Calculated properties

Within PBEsol, Ca4GaTaO8 [Cmmm] is found to have a strong optical absorption onset E_onset at 10 μm⁻¹ of 4.131 eV, a reflectivity at 589 nm of 14.04 %, a refractive index at 589 nm of 2.199, an extinction coefficient k at 589 nm of 0.000, a refractive index at 193 nm of 2.300 and an extinction coefficient k at 193 nm of 1.093. Cd1 I3 [#5] was studied in r2SCAN, where its strong optical absorption onset E_onset at 10 μm⁻¹ equals 2.512 eV, its reflectivity at 589 nm equals 20.49 %, its refractive index at 589 nm equals 2.654, its refractive index at 193 nm equals 2.073 and its extinction coefficient k at 193 nm equals 0.878. Experiment gives Ca2 Mg1 O7 Si2 (P-421m) a refractive index of 1.65 (akermanite, at 589 nm, single value). Within SCAN, Ca2 Mg1 O7 Si2 [#113] is found to have a strong optical absorption onset E_onset at 10 μm⁻¹ of 6.461 eV, a reflectivity at 589 nm of 6.498 %, a refractive index at 589 nm of 1.684, an extinction coefficient k at 589 nm of 0.000, a refractive index at 193 nm of 2.019 and an extinction coefficient k at 193 nm of 0.142. Within r2SCAN, H2 S1 Sr2 [#164] (+4.5% shear, axes [1-100] and [0001]) is found to have a strong optical absorption onset E_onset at 10 μm⁻¹ of 3.612 eV, a reflectivity at 589 nm of 12.48 %, a refractive index at 589 nm of 2.092, an extinction coefficient k at 589 nm of 0.000, a refractive index at 193 nm of 2.168 and an extinction coefficient k at 193 nm of 1.170.